Calculated properties

1. YRu4Sn6 (space group I-42m): r²SCAN mean atomic volume 21.1 A^3/atom
2. ordered Sc<sub>0.4</sub>In<sub>0.4</sub>Ga<sub>0.2</sub>N (space group R3m): PET-OMat-S (machine-learned potential) (remark: without LO-TO splitting) ω<sub>max</sub>(Γ) 612 cm^-1